Simulation summary

| Compound | Symmetry | Theory | Remark | Result |
|---|---|---|---|---|
| enargite-type copper thiophosphate | - | HSE06 | - | calculated Eg (direct) 2.35 eV; calculated band gap with SOC 2.23 eV |
| BiAsTe3 | P21/m | HSE06 | - | calculated Eg (direct) 1.13 eV; calculated band gap with SOC 0.39 eV; calculated minimum direct band gap with spin-orbit coupling 0.53 eV |
| C20H44N4NiO4P2S4 | P-1 | r2SCAN+rVV10 | - | calculated Eg (direct) 1.86 eV |
| SrAgHg2F8 | I-4m2 | HSE06 | - | calculated Eg (direct) 1.67 eV |
| PrAs2 (praseodymium diarsenide) | P21/c | HSE06 | 4f levels left out | calculated Eg (direct) 1.08 eV |
| MnP4O12 | P21 | r2SCAN+U | - | calculated Eg (direct) 1.50 eV |
| PdReCl6 | C2/m | HSE06 | - | calculated Eg (direct) 1.93 eV |
| Cs3Er(PO4)2 | P-3m1 | HSE06 | 4f levels left out | calculated Eg (direct) 6.82 eV |
| ZnNiAl4O8 | R3m | HSE06 | - | calculated Eg (direct) 4.32 eV |
| SrHClF2 | P21/m | HSE06 | - | calculated Eg (direct) 7.05 eV; calculated band gap with SOC 7.01 eV |
| K3Ce2YO6 | C2/m | HSE06 | - | calculated Eg (direct) 2.83 eV |
| Ba3LaTa3O12 | R3m | HSE06 | - | calculated Eg (direct) 4.77 eV; calculated band gap with SOC 4.67 eV; calculated minimum direct band gap with spin-orbit coupling 4.67 eV |